{"compound": "oxygen vacancy with added hydrogen near the interface between Si4O5N2 and (001) silicon", "system": "0.6 Å from interface 2 on the Si side", "method": "r²SCAN", "remark": "one site in one model; the same calculation in HSE06 missed its lab check", "defect level (0/-1) above E_V of silicon [eV]": 0.76}
{"compound": "Si vacancy–H complex near the Si2N2O/Si(001) interface", "system": "3.5 Å from interface 1 on the Si side", "method": "HISS", "remark": "one site in one model; a broken-symmetry spin state; the same calculation in HSE06 missed its lab check", "defect level (+1/0) above E_V of silicon [eV]": 0.08, "defect level (0/-1) above E_V of silicon [eV]": 1.08}
{"compound": "N_Si near the Si3N4/Si(001) interface", "system": "4.3 Å from interface 1 on the Si side", "method": "HSE06", "remark": "one site in one model; this method missed its lab check", "defect level (+1/-1) above E_V of silicon [eV]": 1.01}
{"compound": "O vacancy near the interface of HfO2/SiO2 on Si(001) (model 2)", "system": "a-HfO2, 0.3 Å from interface 3 = 2nd SiO2/HfO2 interface, 3×Hf coordination", "method": "HSE06", "remark": "one site in one model; a metastable level; this method missed its lab check", "defect level (+1/0) above E_V of silicon [eV]": 0.68, "depth of the (+1/0) transition level below the Si conduction band edge [eV]": 0.45, "Fermi level above the amorphous HfO2 VBM at which charge states +1 and 0 have equal formation energy [eV]": 3.45, "depth of the (+1/0) defect level below the conduction band edge of amorphous HfO2 [eV]": 2.11, "Fermi level above the amorphous SiO2 VBM at which charge states +1 and 0 have equal formation energy [eV]": 4.26, "depth of the (+1/0) defect level below the conduction band edge of amorphous SiO2 [eV]": 3.21}